First-principles data

1. additional C atom in a-Ta36Si14N50, mean over cells, without zero-point energy: DFT (r2SCAN) (remark: not checked against measurements; a cell of the glass isn't fully settled; a most stable site has a host atom moved to another place, and a lower one may have been missed; a learned potential made the glass) lowest-energy-site solution energy per atom vs. diamond -0.27 eV
2. c-AsB, silicon hopping between interstitial positions, path: the lowest for long-range travel, charge 0: DFT-PBEsol (remark: a rival form or path lies close; not checked against measurements) lowest eigenvalue of the saddle-point elastic dipole tensor relative to the orientation-averaged ground state (positive for lattice expansion) -8.7 eV, intermediate principal value of the saddle-point elastic dipole tensor relative to the orientation-averaged ground state (positive = expansive) -6.9 eV, ΔP_max, largest principal elastic dipole of the transition state after subtracting the orientation-averaged ground-state dipole (positive for dilatation of the crystal) 9.7 eV
3. (2×2) phase of fcc-site O on Ir(111) at 1/4 ML coverage, surface Ir atom (bonded to 9 Ir, and to O and C of the adsorbate; 1.3 Å below the adsorbate-free surface's top heavy atom) beside reacted Cr(CO)6 (split into C4CrO4 (on Ir), CO2 (with O from the slab, with no bond to the surface) and CO (on Ir)), coverage 0.98 per nm²: r2SCAN ΔSCF on r2SCAN+rVV10 geometries (remark: its lab check passed, but had no case like this; other products may be lower) EB(Ir 4f7/2) (EF = 0, calibrated to one experimental line) 60.49 eV, Ir 4f7/2 chemical shift referenced to the substrate's own Ir 4f7/2 line -0.32 eV, Ir 4f7/2 initial-state shift vs. the substrate line -0.33 eV, final-state contribution to the Ir 4f7/2 core-level shift relative to the substrate peak 0.01 eV
4. ferroelectric orthorhombic HfO2, tantalum substitutional on hafnium, charge -1, spin 1, about C1 symmetry, nucleus: O with 3 Hf at 2.03 to 2.14 Å, 3.54 Å from the atom with the most spin: r2SCAN on HSE06 geometries (remark: the electron may be partly the host's own) ¹⁷O NQCC 1.54 MHz, spin-up minus spin-down electron count in the atom's Voronoi cell 0.024 electrons
5. amorphous oxide with a metal composition of In:Ga:Zn = 2:1:3, O atom (bonded to 1 In, 1 Ga and 1 Zn; 3.30 Å from the defect) at an O vacancy holding one H (charge -1; as H on metal; the missing O was bonded to 2 In and 2 Zn; nearest metals Zn at 1.8 Å, Zn at 1.9 Å, In at 2.4 Å, In at 3.1 Å and Zn at 3.5 Å): DFT (r2SCAN) (remark: not checked against measurements; a learned potential made the glass; the structure isn't a minimum in HSE06; it may ionize in a larger cell; metals trap two of the electrons, and in HSE06 such forms are almost never as stable as charge +1; without the cell's charged background, about 0.2 eV higher per unit of positive charge; with the core hole its sign may differ) initial-state O 1s core-level binding energy shift relative to the O average in the defect-free film -0.03 eV, O 1s binding energy shift in the initial-state approximation, relative to the same atom without the defect 0.06 eV
6. MoS2, struck Mo lattice atom, 2H polytype, bonded to 6 S, 150-atom cell at 0 K, at r2SCAN+rVV10's lattice, kicked about 3° off the line of one of its bonds, away from that neighbour, 42° from pointing at a bonded neighbour, 47° from the c axis, on a line that passes 1.3 Å from the S atom 3.8 Å ahead: r2SCAN molecular dynamics (remark: not checked against measurements; from the kinematics of one head-on collision with a free atom) lowest Xe ion impact energy that can deliver the threshold recoil for any residual damage 26.6 eV, minimum electron kinetic energy to reach the recoil threshold for any residual lattice damage 682 keV
7. oxygen vacancy near the Al2SiO5/GaN(0001) interface, 1.1 Å into the amorphous Al2SiO5 from interface 2, the N face, (000-1), of GaN against Al2SiO5, at a site bonded to 2 Al + 1 Si, Fermi level at the VBM of GaN, against O2 molecules: HISS (remark: one site in one model; not checked against measurements) formation energy (q = +1) 3.78 eV, formation energy (q = 0) 5.97 eV
8. OH-terminated α-cristobalite SiO2(101) with 4.9 single Si-OH groups per nm², band of the scissor of NH2 bonded to Mo (one mode per cell) at the reacting site after the step O-MoOCl3* + NH3 → O-MoOCl2(NH2)* + HCl (earlier: MoOCl4 binds at O-H and loses Cl as HCl), 1.6 nm² cell: r2SCAN+rVV10 (remark: such values missed their lab check in r2SCAN+rVV10; the product may have lower forms) harm. freq. 1524 cm^-1, harmonic frequency with H replaced by D 1140 cm^-1